| Crystal | Symmetry | Case | Method | Result |
|---|---|---|---|---|
| Ni4Au2Sn7 | - | (001) thin film, about 8 Å thick (on the ordered crystal's own axes), with Pb for the outermost Sn | PBEsol | average nearest-neighbor distance 2.543 Å; thickness between the outermost atoms 7.307 Å; nearest-neighbor distance between a substituted site and the rest of the film 2.611 Å |
| tetragonal WIr | No. 123 | (110) slab, 5.8 Å film | r2SCAN | average nearest-neighbor distance 2.702 Å; film thickness measured between the outermost atomic centers 3.793 Å; minimum atomic pair distance r_min 2.692 Å |
| tetragonal AuAsO4 | No. 82 | (100) slab, 9.0 Å film | HSE06 | average nearest-neighbor distance 1.745 Å; film thickness measured between the outermost atomic centers 7.916 Å; minimum atomic pair distance r_min 1.687 Å |
| Y4RuPt3 | P4/mmm | (110) surface, 7.3 Å film | r2SCAN | average nearest-neighbor distance 2.907 Å; film thickness measured between the outermost atomic centers 4.910 Å; minimum atomic pair distance r_min 2.770 Å |
| RuCo2PtAl4 | R-3m | (11-20) surface, 8.3 Å film | PBEsol | average nearest-neighbor distance 2.471 Å; film thickness measured between the outermost atomic centers 6.453 Å; minimum atomic pair distance r_min 2.401 Å |
| AuAsO3 | C2/m | (100) surface, 7.3 Å film | r2SCAN | average nearest-neighbor distance 1.846 Å; film thickness measured between the outermost atomic centers 6.375 Å; minimum atomic pair distance r_min 1.684 Å |
| CdHg2Se3 | Cc | (010) surface, 6.5 Å film | r2SCAN | average nearest-neighbor distance 2.615 Å; film thickness measured between the outermost atomic centers 4.719 Å; minimum atomic pair distance r_min 2.605 Å |
| Ga2Al2PSb3 | Cm | (010) surface, 8.4 Å film | HSE06 | average nearest-neighbor distance 2.501 Å; film thickness measured between the outermost atomic centers 7.203 Å; minimum atomic pair distance r_min 2.338 Å |
| hexagonal Ru2IrCo | No. 187 | (11-20) slab, 5.3 Å film | r2SCAN | average nearest-neighbor distance 2.508 Å; film thickness measured between the outermost atomic centers 3.937 Å; minimum atomic pair distance r_min 2.429 Å |
| ZnBi2O4 | C2/m | (010) surface, 6.8 Å film | HSE06 | average nearest-neighbor distance 2.009 Å; film thickness measured between the outermost atomic centers 4.982 Å; minimum atomic pair distance r_min 1.906 Å |
| LiYbPb | - | (11-20) thin film, about 10 Å thick, with Na for the outermost Li | PBEsol | average nearest-neighbor distance 2.938 Å; thickness between the outermost atoms 9.283 Å; nearest-neighbor distance between a substituted site and the rest of the film 3.019 Å |
| monoclinic ordered Mn2Ga0.5Al2.5 | No. 12 | (100) slab, 5.9 Å film | r2SCAN | average nearest-neighbor distance 2.563 Å; film thickness measured between the outermost atomic centers 4.434 Å; minimum atomic pair distance r_min 2.509 Å |
| Sc5CoGa4 | P4/mmm | (110) surface, 4.5 Å film | r2SCAN | average nearest-neighbor distance 2.700 Å; film thickness measured between the outermost atomic centers 2.818 Å; minimum atomic pair distance r_min 2.355 Å |
| hexagonal Y3PdZn3Si2 | No. 189 | (10-10) slab, 17.6 Å film | r2SCAN | average nearest-neighbor distance 2.699 Å; film thickness measured between the outermost atomic centers 16.66 Å; minimum atomic pair distance r_min 2.590 Å |
| tetragonal MnNi2Cu | No. 139 | (100) slab, 3.6 Å film | PBEsol | average nearest-neighbor distance 2.408 Å; film thickness measured between the outermost atomic centers 2.023 Å; minimum atomic pair distance r_min 2.385 Å |
| tetragonal YCuBC | No. 129 | (100) slab, 3.5 Å film | r2SCAN | average nearest-neighbor distance 1.833 Å; film thickness measured between the outermost atomic centers 1.514 Å; minimum atomic pair distance r_min 1.430 Å |
| tetragonal TaV2Co5 | No. 139 | (100) slab, 3.6 Å film | PBEsol | average nearest-neighbor distance 2.264 Å; film thickness measured between the outermost atomic centers 2.092 Å; minimum atomic pair distance r_min 2.237 Å |
| AgZn2GaO4 | I-42m | (100) surface, 9.6 Å film | HSE06 | average nearest-neighbor distance 1.907 Å; film thickness measured between the outermost atomic centers 9.168 Å; minimum atomic pair distance r_min 1.786 Å |
| TaWMo2 | - | (010) thin film, about 9 Å thick (on the ordered crystal's own axes), with Ru for the outermost Mo | PBEsol | average nearest-neighbor distance 2.659 Å; thickness between the outermost atoms 6.827 Å; nearest-neighbor distance between a substituted site and the rest of the film 2.585 Å |
| cubic CaScZnGa | No. 216 | (110) slab, 7.3 Å film | r2SCAN | average nearest-neighbor distance 2.920 Å; film thickness measured between the outermost atomic centers 5.651 Å; minimum atomic pair distance r_min 2.861 Å |
| monoclinic SrPO3F (strontium monofluorophosphate) | No. 14 | (001) slab, 3.4 Å film | HSE06 | average nearest-neighbor distance 1.671 Å; film thickness measured between the outermost atomic centers 2.328 Å; minimum atomic pair distance r_min 1.493 Å |
| hexagonal ScAuSn | No. 186 | (10-10) slab, 11.8 Å film | r2SCAN | average nearest-neighbor distance 2.773 Å; film thickness measured between the outermost atomic centers 10.79 Å; minimum atomic pair distance r_min 2.717 Å |
| hexagonal LaAu2In | No. 194 | (11-20) slab, 12.0 Å film | r2SCAN | average nearest-neighbor distance 2.960 Å; film thickness measured between the outermost atomic centers 9.835 Å; minimum atomic pair distance r_min 2.891 Å |
| TaAu5 | - | (10-10) film, about 13 Å thick ({11-20} on the underlying hexagonal axes), with Hg for the outermost Au | PBEsol | average nearest-neighbor distance 2.794 Å; thickness between the outermost atoms 11.96 Å; nearest-neighbor distance between a substituted site and the rest of the film 2.792 Å |
| hexagonal Hf2N2Se | No. 194 | (11-20) slab, 5.4 Å film | HSE06 | average nearest-neighbor distance 2.176 Å; film thickness measured between the outermost atomic centers 6.302 Å; minimum atomic pair distance r_min 2.035 Å |
| tetragonal Ba2Au | No. 140 | (100) slab, 11.8 Å film | r2SCAN | average nearest-neighbor distance 3.239 Å; film thickness measured between the outermost atomic centers 11.06 Å; minimum atomic pair distance r_min 3.207 Å |
| tetragonal MgZr2Pt | No. 99 | (110) slab, 9.4 Å film | r2SCAN | average nearest-neighbor distance 2.805 Å; film thickness measured between the outermost atomic centers 7.233 Å; minimum atomic pair distance r_min 2.686 Å |
| α-TeVO4 | P21/c | (001) surface, 6.0 Å film | r2SCAN | average nearest-neighbor distance 1.794 Å; film thickness measured between the outermost atomic centers 4.551 Å; minimum atomic pair distance r_min 1.593 Å |
| orthorhombic YRhGe | No. 62 | (110) slab, 5.4 Å film | r2SCAN | average nearest-neighbor distance 2.552 Å; film thickness measured between the outermost atomic centers 4.431 Å; minimum atomic pair distance r_min 2.346 Å |
| monoclinic PdAu2Sn2 | No. 15 | (001) slab, 6.6 Å film | r2SCAN | average nearest-neighbor distance 2.707 Å; film thickness measured between the outermost atomic centers 5.871 Å; minimum atomic pair distance r_min 2.687 Å |
| NiSnBi | - | (11-20) film, about 8 Å thick (on the ordered crystal's own axes), with Pb for the outermost Sn | PBEsol | average nearest-neighbor distance 2.572 Å; thickness between the outermost atoms 6.931 Å; nearest-neighbor distance between a substituted site and the rest of the film 2.692 Å |
| trigonal Co6PdNi | No. 156 | (11-20) slab, 3.8 Å film | r2SCAN | average nearest-neighbor distance 2.359 Å; film thickness measured between the outermost atomic centers 2.962 Å; minimum atomic pair distance r_min 2.240 Å |